Computed values

La₂MgIn₈ in P4/mmm was studied in isotropic Eliashberg theory in r2SCAN, where its superconducting temperature by isotropic Eliashberg theory in r2SCAN, with any correction for spin-orbit coupling equals 1.3 K. Within r2SCAN meta-GGA, the (2-1-11) surface of Hf6CN2 in P-31m is found to have a surface energy of 1.9 J/m². Within r2SCAN+rVV10, Sr₄TiN₄ in P1̄ is found to have a bulk modulus of 81 GPa. InAl2F9 in P-3c1 was studied in r2SCAN meta-GGA, where its shear modulus equals 46 GPa and its Young's modulus equals 99 GPa.